Calculated properties

r²SCAN+rVV10 gives Zr substituting for Bi in MgBi2O6 (P42/mnm) (1 in 8) a substitution energy of -6.18 eV.
HSE gives Sb substituting for Sn (5-fold site) in Sn$_{2}$Rh$_{2}$Sr (Cmme) (1/12 substitution) a substitution energy of -0.30 eV.
PET-OMAD-S (machine-learned potential) predicts that vanadium substituting for Nb (7-fold site) in Nb$_{3}$B$_{4}$ (C2/m) (1/15 substitution) has a substitution energy of 0.17 eV.
GGA-PBEsol predicts that As substituting for Si in ZrCo$_{2}$Si$_{2}$ (I4/mmm) (1/10 substitution) has a substitution energy of 0.57 eV.
SevenNet-0 (machine-learned potential) gives Pb substituting for Cu in CaScCuSe3 (Cmcm) (1 in 6) a substitution energy of 2.01 eV.
GGA-PBEsol predicts that Se substituting for O in Cu$_{2}$SrO$_{4}$ (I4$_{1}$/a) (1/16 substitution) has a substitution energy of 2.64 eV.
GGA-PBEsol gives Pt substituting for Rh in Co$_{7}$Rh (Fm$\bar{3}$m) (1/4 substitution) a substitution energy of -0.37 eV.
r²SCAN+SOC predicts that Sn substituting for Nb (site 1 of 3) in Nb$_{6}$CN$_{5}$ (P$\bar{6}$m2) (1/24 substitution) has a substitution energy of 5.35 eV.
r²SCAN predicts that Sn substituting for Al (next to 6 Ni) in Al$_{9}$Cu$_{2}$Ni$_{2}$Pt$_{2}$ (P$\bar{3}$m1) (1/27 substitution) has a substitution energy of 1.13 eV.
SevenNet-0 (machine-learned potential) gives Hf substituting for Ce in ceria (CeO2) (Fm-3m) (1 in 8) a substitution energy of 0.29 eV.
PET-OMat-S (machine-learned potential) gives W substituting for Ti in GaInTi$_{2}$ (P4/mmm) (1/16 substitution) a substitution energy of 1.43 eV.
r²SCAN+SOC gives Li substituting for Ga in GaCo$_{2}$Zr$_{5}$ (I4/mcm) (1/4 substitution) a substitution energy of 2.27 eV.
r²SCAN predicts that Te substituting for Bi in BiCuSr (P$\bar{6}$m2) (1/8 substitution) has a substitution energy of -0.85 eV.
MACE-MPA-0+D3(BJ) (machine-learned potential) predicts that N substituting for P (site 1 of 7) in AlGa$_{7}$P$_{7}$As (Cm) (1/14 substitution) has a substitution energy of 0.62 eV.
r²SCAN gives Bi substituting for Zn in ZnBF$_{5}$ (C2/c) (1/4 substitution) a substitution energy of 2.17 eV.
GGA-PBEsol gives Te substituting for S (site 1 of 3) in CuY$_{3}$SiS$_{7}$ (P6$_{3}$) (1/28 substitution) a substitution energy of 1.79 eV.
HSE gives Ag substituting for Si in Ti$_{5}$Si$_{3}$ (pentatitanium trisilicide) (P6$_{3}$/mcm) (1/12 substitution) a substitution energy of 3.35 eV.
r²SCAN+D3(BJ)-ATM predicts that Ga substituting for Zn in Y2ZnAl (Fm-3m) (1 in 8) has a substitution energy of -0.54 eV.
MS1 gives Se substituting for F in LaSF (lanthanum fluoride sulfide) (P$\bar{6}$m2) (1/18 substitution) (remark: doubtful: it includes the strain energy of another functional's geometry) a substitution energy of 7.16 eV.
GGA-PBEsol gives Hf substituting for Ca (15-fold site) in Ga$_{3}$Cu$_{8}$Ca$_{3}$ (P$\bar{1}$) (1/6 substitution) a substitution energy of -0.20 eV.
MACE-MPA-0 (machine-learned potential) predicts that P substituting for C (site 2 of 2) in Zr$_{8}$C$_{3}$N$_{2}$ (C2/m) (1/6 substitution) has a substitution energy of 0.38 eV.
HSE predicts that Cd substituting for Mg in Cu$_{3}$Mg$_{2}$Ge (P6$_{3}$/mmc) (1/12 substitution) has a substitution energy of 0.47 eV.
DFT-LDA gives Cl substituting for Se (next to 3 Zr) in PtZrSe$_{2}$Te$_{2}$ (P3m1) (1/8 substitution) (remark: doubtful: it includes the strain energy of another functional's geometry) a substitution energy of -0.60 eV.
HSE predicts that W substituting for Ag in AgAlTe2 (I-42d) (1 in 8) (remark: doubtful: it includes the strain energy of another functional's geometry) has a substitution energy of 5.44 eV.
r²SCAN+SOC gives Ir substituting for Ti (3-fold site) in Ti$_{8}$C$_{5}$ (R$\bar{3}$m) (1/16 substitution) a substitution energy of 0.89 eV.
HSE gives K substituting for Sr in Ag$_{2}$CaSr (P4/mmm) (1/8 substitution) a substitution energy of 0.75 eV.
r²SCAN+D3(BJ)-ATM+SOC gives Sb substituting for Se (next to 3 Sn) in PtSnS$_{3}$Se (Cm) (1/6 substitution) (remark: doubtful: it includes the strain energy of another functional's geometry) a substitution energy of 2.02 eV.
r²SCAN+D3(BJ)-ATM gives Se substituting for Te in TlMgKSiTe$_{4}$ (I222) (1/16 substitution) (remark: doubtful: it includes the strain energy of another functional's geometry) a substitution energy of -0.55 eV.
PET-MAD-S 1.6 (machine-learned potential) predicts that V substituting for Ge in Ti5Ge3 (P63/mcm) (1 in 12) has a substitution energy of 2.62 eV.
r²SCAN gives Si substituting for Sb (site 3 of 3) in AlGa$_{6}$As$_{4}$Sb$_{3}$ (Cm) (1/9 substitution) a substitution energy of 0.66 eV.
BEEF-vdW predicts that Ni substituting for Rh in ScRh2CoB (P4/mmm) (1 in 12) (remark: doubtful: it includes the strain energy of another functional's geometry) has a substitution energy of 0.50 eV.
PET-OMAD-S (machine-learned potential) predicts that Al substituting for Ga in GaSc$_{3}$O (P6$_{3}$/mmc) (1/6 substitution) has a substitution energy of 0.34 eV.